Computed values

crystal & case & functional & remark & nearest-neighbour Hf–N distance, charge state +1 [Å] & distance of the Hf atom from the lattice site, charge +1 [Å] \\
\hline
α-Si$_3$N$_4$ & Hf incorporated on the Si sublattice, 6c Wyckoff site, 4 N neighbors, mean distance 1.74 Å & r²SCAN & this charge state isn't settled & 1.97 & 0.14 \\